r²SCAN run on La2AuGa (P4/mmm) finished: field gradient Vzz (Au) = 1.29 ×10²¹ V/m², field gradient's asymmetry (Au) = 0.00
r²SCAN run on Ca2IrIn3 (P6_3/mmc) finished: field gradient Vzz (Ir) = -3.94 ×10²¹ V/m², field gradient's asymmetry (Ir) = 0.00
r²SCAN run on Mg8NiIr2 (C2/m) finished: field gradient Vzz (Ir) = 4.99 ×10²¹ V/m², field gradient's asymmetry (Ir) = 0.87
r²SCAN run on Ni3PtGa2 (Cmmm) finished: field gradient Vzz (Pt) = -9.90 ×10²¹ V/m², field gradient's asymmetry (Pt) = 0.06
r²SCAN run on Zr2IrSi2 (P4/mbm) finished: field gradient Vzz (Ir) = -9.06 ×10²¹ V/m², field gradient's asymmetry (Ir) = 0.00
r²SCAN+U run on HgZnNi2F8 (Cmmm) finished: field gradient Vzz (Hg) = 11.4 ×10²¹ V/m², field gradient's asymmetry (Hg) = 0.09, quadrupole coupling size (Hg) = 107 MHz, highest NQR line (Hg) = 53.3 MHz
r²SCAN+rVV10 run on NaAg2Np3S8 (R3m) finished: field gradient Vzz (Na) = 0.77 ×10²¹ V/m², field gradient's asymmetry (Na) = 0.12, quadrupole coupling size (Na) = 1.93 MHz, highest NQR line (Na) = 0.966 MHz
r²SCAN+rVV10 run on La2AuTe (Cmcm) finished: field gradient Vzz (Au) = 14.3 ×10²¹ V/m², field gradient's asymmetry (Au) = 0.17, quadrupole coupling size (Au) = 189 MHz, highest NQR line (Au) = 94.8 MHz
r²SCAN run on Sr2RhPt3In4 (P-4m2) finished: field gradient Vzz (Rh) = 1.49 ×10²¹ V/m²
r²SCAN+rVV10 run on Y7AuSe5 (Cmcm) finished: field gradient Vzz (Au) = -17.4 ×10²¹ V/m², field gradient's asymmetry (Au) = 0.69, quadrupole coupling size (Au) = 230 MHz, highest NQR line (Au) = 124 MHz
r²SCAN run on IrPt5 (Cmmm) finished: field gradient Vzz (Ir) = 1.37 ×10²¹ V/m², field gradient's asymmetry (Ir) = 0.71, quadrupole coupling size (Ir) = 27.0 MHz, highest NQR line (Ir) = 14.6 MHz
r²SCAN run on Sc3Pt2Zn3 (P-62m) finished: field gradient Vzz (Pt) = 29.7 ×10²¹ V/m², field gradient's asymmetry (Pt) = 0.00
r²SCAN run on Cu5Au4 (I4/mmm) finished: field gradient Vzz (Au) = 2.22 ×10²¹ V/m², field gradient's asymmetry (Au) = 0.02, quadrupole coupling size (Au) = 29.4 MHz, highest NQR line (Au) = 14.7 MHz
r²SCAN run on Mn2N (dimanganese nitride) (Cmcm) finished: field gradient Vzz (Mn) = -2.65 ×10²¹ V/m², field gradient's asymmetry (Mn) = 0.32, quadrupole coupling size (Mn) = 21.2 MHz, highest NQR line (Mn) = 6.23 MHz, field gradient Vzz (N) = -1.92 ×10²¹ V/m², field gradient's asymmetry (N) = 0.92
r²SCAN run on Ta2MoPt (P4/mmm) finished: field gradient Vzz (Pt) = 5.83 ×10²¹ V/m², field gradient's asymmetry (Pt) = 0.00
r²SCAN run on CuAuS (Cmcm) finished: field gradient Vzz (Au) = -42.1 ×10²¹ V/m², field gradient's asymmetry (Au) = 0.12
r²SCAN run on AgAu4Bi (P6/mmm) finished: field gradient Vzz (Au) = 3.56 ×10²¹ V/m², field gradient's asymmetry (Au) = 0.00, quadrupole coupling size (Au) = 47.1 MHz, highest NQR line (Au) = 23.5 MHz
r²SCAN run on LaRuIr2Ga4 (R-3m) finished: field gradient Vzz (Ir) = -1.23 ×10²¹ V/m², field gradient's asymmetry (Ir) = 0.00, quadrupole coupling size (Ir) = 24.3 MHz, highest NQR line (Ir) = 12.2 MHz
r²SCAN run on NbMnCoPt (Pmmm) finished: field gradient Vzz (Pt) = -0.15 ×10²¹ V/m², field gradient's asymmetry (Pt) = 0.32
r²SCAN run on CoIr3 (P4/mmm) finished: field gradient Vzz (Co) = -0.66 ×10²¹ V/m², quadrupole coupling size (Co) = 6.69 MHz, highest NQR line (Co) = 1.43 MHz
r²SCAN run on In12Ga4Ir2O15 (Pnn2) finished: field gradient Vzz (Ir) = -7.09 ×10²¹ V/m², field gradient's asymmetry (Ir) = 0.97, quadrupole coupling size (Ir) = 140 MHz, highest NQR line (Ir) = 80.1 MHz
r²SCAN+rVV10 run on Cs6AuH5 (C2/m) finished: field gradient Vzz (Au) = -0.66 ×10²¹ V/m², field gradient's asymmetry (Au) = 0.66, quadrupole coupling size (Au) = 8.70 MHz, highest NQR line (Au) = 4.65 MHz
r²SCAN run on Hf2Ti3Ir (P6_3/mmc) finished: field gradient Vzz (Hf) = -0.99 ×10²¹ V/m², quadrupole coupling size (Hf) = 80.4 MHz, highest NQR line (Hf) = 17.2 MHz
r²SCAN+rVV10 run on Cs2AuICl6 (I4/mmm) finished: field gradient Vzz (Au) = -29.3 ×10²¹ V/m², field gradient's asymmetry (Au) = 0.00
r²SCAN run on Mg3WIr4 (P4/mmm) finished: field gradient Vzz (Ir) = 2.38 ×10²¹ V/m², field gradient's asymmetry (Ir) = 0.28, quadrupole coupling size (Ir) = 47.0 MHz, highest NQR line (Ir) = 23.8 MHz
r²SCAN run on Pt9Cu2Au (P4/mmm) finished: field gradient Vzz (Au) = 2.48 ×10²¹ V/m², field gradient's asymmetry (Au) = 0.00, quadrupole coupling size (Au) = 32.8 MHz, highest NQR line (Au) = 16.4 MHz
r²SCAN run on stannite-type Cu2HgGeS4 finished: field gradient Vzz (Hg) = 11.3 ×10²¹ V/m², field gradient's asymmetry (Hg) = 0.00
r²SCAN run on V2Pd3Pt (Pmm2) finished: field gradient Vzz (Pt) = 11.4 ×10²¹ V/m², field gradient's asymmetry (Pt) = 0.23
r²SCAN+rVV10 run on AgAuTe (C2/m) finished: field gradient Vzz (Au) = -32.3 ×10²¹ V/m², field gradient's asymmetry (Au) = 0.30, quadrupole coupling size (Au) = 428 MHz, highest NQR line (Au) = 217 MHz
r²SCAN+rVV10 run on RbHgSb (P6_3/mmc) finished: field gradient Vzz (Hg) = 45.6 ×10²¹ V/m², field gradient's asymmetry (Hg) = 0.00
r²SCAN run on TaNbRuPt (Pmmm) finished: field gradient Vzz (Ru) = 1.73 ×10²¹ V/m², quadrupole coupling size (Ru) = 19.2 MHz, highest NQR line (Ru) = 5.49 MHz
r²SCAN run on La2PtZn7 (P-4m2) finished: field gradient Vzz (Pt) = 16.7 ×10²¹ V/m², field gradient's asymmetry (Pt) = 0.00